romarchite (SnO), Co_Sn, 1 out of 16 | r²SCAN+rVV10 | density of electronic states g(E) within roughly 0.4 eV on either side of the Fermi level: 0.035 states/eV per atom | spin polarisation near the Fermi level: -25.51 % | total spin moment per cell: 3 Bohr magnetons | largest local spin magnetic moment μ_spin: 2.529 Bohr magnetons
MoRu2 in P3m1, Mn substituting for Mo (site 2 of 4), 8.33% Mn | GGA-PBEsol | density of electronic states g(E) within roughly 0.4 eV on either side of the Fermi level: 0.920 states/eV per atom
tetragonal MnSn2 in I4/mcm, Ta_Sn, 1 out of 16 | GGA-PBEsol | density of electronic states g(E) within roughly 0.4 eV on either side of the Fermi level: 0.645 states/eV per atom | spin polarisation near the Fermi level: -24.89 % | total spin moment per cell: 15.42 Bohr magnetons | largest local spin magnetic moment μ_spin: 2.321 Bohr magnetons
tetragonal Ti2MnIr2NiAl2 in P-4m2, Pt_Ni, 1 out of 4 | r²SCAN | density of electronic states g(E) within roughly 0.4 eV on either side of the Fermi level: 0.362 states/eV per atom
NbPd6Sn in P4/mmm, neutral Pd vacancy (next to 2 Nb, 8 Pd and 2 Sn), 32-atom cell | MS1 | density of electronic states g(E) within roughly 0.4 eV on either side of the Fermi level: 0.506 states/eV per atom
monoclinic HfTa3N6 in P2_1/m | r²SCAN | density of electronic states g(E) within roughly 0.4 eV on either side of the Fermi level: 0.217 states/eV per atom
rhombohedral Sb10Se3 in R-3m, P_Se (6-fold site), 1 out of 12 | rVV10 | density of electronic states g(E) within roughly 0.4 eV on either side of the Fermi level: 0.183 states/eV per atom
tetragonal MnCo4Ge6 in I-42m | HSE | density of electronic states g(E) within roughly 0.4 eV on either side of the Fermi level: 0.220 states/eV per atom | spin polarisation near the Fermi level: 7.98 % | largest local spin magnetic moment μ_spin: 4.483 Bohr magnetons
Ca4AuGa3 in Pmm2, neutral Au-on-Ga antisite (site 2 of 3), 32-atom cell | GAM | density of electronic states g(E) within roughly 0.4 eV on either side of the Fermi level: 0.681 states/eV per atom
Ta2Ni3 in P4/nmm | BEEF-vdW | density of electronic states g(E) within roughly 0.4 eV on either side of the Fermi level: 0.530 states/eV per atom
MgGa6Al in P4/mmm, Sn substituting for Ga (next to 8 Ga and 4 Mg), 4.17% Sn | LDA | density of electronic states g(E) within roughly 0.4 eV on either side of the Fermi level: 0.373 states/eV per atom
orthorhombic La2Pd4Sn3Ge in C222, Mg_Sn (4-fold site), 1 out of 9 | HSEsol | density of electronic states g(E) within roughly 0.4 eV on either side of the Fermi level: 0.443 states/eV per atom
InSnSb in P3m1, Ga substituting for Sn, 25% Ga | r²SCAN | density of electronic states g(E) within roughly 0.4 eV on either side of the Fermi level: 0.355 states/eV per atom
tetragonal LaRhPdGa2 in I-4m2, Ag_Pd, 1 out of 5 | r²SCAN+SOC | density of electronic states g(E) within roughly 0.4 eV on either side of the Fermi level: 0.629 states/eV per atom
monoclinic Y4GeBi2Te in P2/m, neutral Va_Bi (site 1 of 2), cell size N_atoms = 32 | HISS | density of electronic states g(E) within roughly 0.4 eV on either side of the Fermi level: 0.167 states/eV per atom
tetragonal ScRhGaAl4 in P4/mmm, In_Al, 1 out of 16 | HSE | density of electronic states g(E) within roughly 0.4 eV on either side of the Fermi level: 0.232 states/eV per atom